formula	space group	case	theory	result
beta-tellurium(VI) oxide	-	ε_biax = -1.5% in the (112̄0) plane	HSE06	computed minimum direct energy gap 3.145 eV
SrBaSb₂O₄Cl₂	Amm2, no. 38	-	LDA	computed band gap E_g 3.02 eV
TlLiCs₂Cl₆	Fm3̄m, no. 225	(001)-plane biaxial strain: +1.5%, cell clamped out of plane	HISS	computed minimum direct energy gap 3.392 eV
AuAlS2	R-3m	-	rMGGAC	effective mass of electrons 0.32 m₀